{"compound": "nickel monoaluminide", "space_group": "No. 221", "system": "chemical (antisite) disorder, chemical long-range order 0.91 on a scale from 0 for random to 1 for ordered", "method": "PBEsol", "minimum interatomic distance r_min for Al-Al pairs [Å]": 2.54, "minimum interatomic distance r_min for Al-Ni pairs [Å]": 2.34, "minimum interatomic distance r_min for Ni-Ni pairs [Å]": 2.45}